compound & symmetry & theory & remark & energy relative to the composition-weighted average of Mg$_{5}$NbO$_{6}$ and Ca$_{5}$NbO$_{6}$ in their C2/m forms [meV atom⁻¹] \\
\hline
monoclinic Ca$_{3}$Mg$_{2}$NbO$_{6}$ & C2, no. 5 & OFR2 & doubtful: it includes the strain energy of another functional's geometry & 36.09 \\